Computed values

Crystal	Space group	Case	Method	Remark	Result
Rh4TiHf5 (101) surface	P4/mmm, no. 123	slab thickness = 9.6 Å	r2SCAN+SOC	-	density of states within about 0.2 eV of the Fermi energy 0.875 states/eV per atom
La2YSc	R3m	(11-20) surface, 3.5 Å film	BEEF-vdW	-	density of states within about 0.2 eV of the Fermi energy 2.738 states/eV per atom
Sc3BC3 (110) surface	P4/mmm, no. 123	slab thickness = 7.0 Å	DFT (r2SCAN)	-	density of states within about 0.2 eV of the Fermi energy 0.118 states/eV per atom
Mn4WTi5 (110) surface	P4/mmm, no. 123	slab thickness = 4.2 Å	DFT (PBEsol)	-	density of states within about 0.2 eV of the Fermi energy 1.251 states/eV per atom; electron spin polarization in an energy window around EF -10.46 %; largest atomic spin magnetic moment 1.397 μ_B
ScAuCuGa	F-43m	(110) surface, 4.5 Å film	EV93	-	density of states within about 0.2 eV of the Fermi energy 0.513 states/eV per atom
Bi4Pt2Rh	-	film with its surfaces parallel to the (001) planes, thickness t ≈ 12 Å (ordered-cell indices), As substitution at the outermost Bi sites	MGGAC	-	density of states within about 0.2 eV of the Fermi energy 0.490 states/eV per atom
MgZr3Ti2	P4/mmm	-	DFT (r2SCAN)	-	density of states within about 0.2 eV of the Fermi energy 1.008 states/eV per atom
Ag3ZnIn8	-	(111) film, about 11 Å thick, with Al for the outermost In	hybrid DFT (HSE06)	doubtful	density of states within about 0.2 eV of the Fermi energy 0.319 states/eV per atom